[G0W0@PBE] β-AgI (space group P6_3mc), on the r2SCAN+rVV10 structure: computed Eg = 2.9 eV [observed: band gap = 2.8 eV (wurtzite, 300 K)]
[GW (G0W0@r2SCAN)] Ag3Sc(AsO4)2 (space group C2/m): computed Eg = 3.4 eV
[r2SCAN] Sc3MnCo2 (space group P4/mmm): computed Eg = 0.0 eV
[GW (G0W0@HSE06)] Cu2CdGeTeSe3 (space group Cm): computed Eg = 1.1 eV